Calculated properties

InB2N2Sb [P3m1], at 6 GPa by PBEsol+D3(BJ) → average DOS within approximately ±0.2 eV of the Fermi level 0.128 states/eV per atom
WSiC2 [R3m] by DFT-PBE → average DOS within approximately ±0.2 eV of the Fermi level 0.398 states/eV per atom, average Fermi velocity 3.341 10⁵ m/s
PbSi3Ge4 [P-4m2] by SCAN (remark: doubtful) → average DOS within approximately ±0.2 eV of the Fermi level 0.025 states/eV per atom
TaNi3GeSi3 [Pm], +0.75% biaxial strain in the (001) plane by DFT-PBEsol → average DOS within approximately ±0.2 eV of the Fermi level 0.426 states/eV per atom, elastic strain energy 0.943 meV atom⁻¹, avg. in-plane stress (+ = tension) 1.610 GPa
InAlSb2 [Cm], -0.5% isotropic strain within the (100) plane by PBEsol+SOC → average DOS within approximately ±0.2 eV of the Fermi level 0.438 states/eV per atom
SrAl2PbO6 [P4/mmm] by DFT-PBE → average DOS within approximately ±0.2 eV of the Fermi level 0.685 states/eV per atom
PtMoSe4 [P-3m1] by DFT-PBE (remark: doubtful: the average over energy may be far from the value at the Fermi level itself, and can even change the other way) → average DOS within approximately ±0.2 eV of the Fermi level 0.248 states/eV per atom
Ni7Au [Fm-3m] by DFT-PBEsol → average DOS within approximately ±0.2 eV of the Fermi level 1.680 states/eV per atom, near-E_F spin polarization -80.37 %, VRH shear modulus G 92.48 GPa, Young's modulus (Voigt–Reuss–Hill average) 243.3 GPa, elastic modulus C11 295.7 GPa, elastic modulus C12 181.7 GPa
CoSi (cobalt monosilicide) [P4/mmm] by WC → average DOS within approximately ±0.2 eV of the Fermi level 0.536 states/eV per atom, near-E_F spin polarization -9.14 %, highest spin magnetic moment among all atomic sites 0.449 Bohr magnetons
Ti2S3Se [P3m1] by PBE+D3(BJ) → average DOS within approximately ±0.2 eV of the Fermi level 0.219 states/eV per atom, VRH shear modulus G 33.02 GPa, Young's modulus (Voigt–Reuss–Hill average) 79.05 GPa, elastic modulus C11 136.9 GPa, elastic modulus C12 27.61 GPa, elastic modulus C13 13.19 GPa
CdZn3SeTe3 [P4/mmm] by PW91 → average DOS within approximately ±0.2 eV of the Fermi level 0.445 states/eV per atom
La2FeAlO6 [Pmmm] by r²SCAN+rVV10 → average DOS within approximately ±0.2 eV of the Fermi level 0.110 states/eV per atom, near-E_F spin polarization -26.54 %